## Pb6S5Se (Pmmm), neutral Vac_{S} (site 1 of 3), 24-atom supercell
HSE results
remark: doubtful: the k-points may have missed a band edge, or a crossing of bands
computed gap between the highest occupied and lowest unoccupied levels: 0.074 eV

## CsGeBiBr6 (P312), (11-20) face, 10.9-Å-thick slab
GGA-PBEsol results
ionization potential (IP): 6.3 eV

## HfRuPtSi2 (I-4m2)
HSE results
computed bandgap energy: 0.0 eV

## Hf2SeTe3 (P-3m1), I_{Se}, sublattice concentration 1/6
r²SCAN results
computed gap between the highest occupied and lowest unoccupied levels: 0.000 eV

## Al3NiTe4Br4 (P1)
rev-vdW-DF2 results
magnetic moment: 0.1 μB per atom

## Sr2TiTaO6 (Fm-3m)
DFT-LDA results
density of states within about 0.4 eV of the Fermi energy: 0.195 states/eV per atom

## Sn3Si7 (Imm2), Bi_{Si} (site 1 of 7), sublattice concentration 1/21
r²SCAN results
density of states within about 0.4 eV of the Fermi energy: 0.147 states/eV per atom

## Ba2ZnAl2 (C2/m), Au_{Zn}, sublattice concentration 1/7
GGA-PBEsol results
density of states within about 0.4 eV of the Fermi energy: 0.783 states/eV per atom

## Mg4Pt2PdAu (R-3m), neutral Vac_{Mg} (14-fold site), 32-atom supercell, referenced to the pure elements
r²SCAN results
remark: doubtful
ΔEf: 2.7 eV

## BaAu2SnSe3S (P1)
GGA-PBEsol results
ΔHf: -0.7 eV atom⁻¹

## NaAcTe2, (11-20) slab, ~9 Å thick ({110} of the parent cubic lattice), outermost Ac replaced by La
GGA-PBEsol results
ionization potential (IP): 4.7 eV

## CsGaSe2 (C2/c)
PBEsol0 results
computed maximum gap around the Fermi energy: 4.036 eV
computed gap between the highest occupied and lowest unoccupied levels: 4.036 eV